First-principles data

Formula, Symmetry, Functional, Result
LaO9V3, "P21/m, #11", DFT (r2SCAN), bulk modulus 74 GPa
La4Pd12Ge, Im-3m, DFT (r2SCAN), elastic constant (C11) 165 GPa; elastic constant (C12) 102 GPa; elastic constant (C44) 20.2 GPa
GaPd3Sr2, "P63/mmc, #194", DFT (r2SCAN), field gradient Vzz (Sr) 0.65 ×10²¹ V/m²; field gradient's asymmetry (Sr) 0.00; quadrupole coupling size (Sr) 4.80 MHz; highest NQR line (Sr) 0.800 MHz; field gradient Vzz (Pd) -9.89 ×10²¹ V/m²; field gradient's asymmetry (Pd) 0.27
CrO6PdSn, "P42nm, #102", DFT (r2SCAN), bulk modulus 229 GPa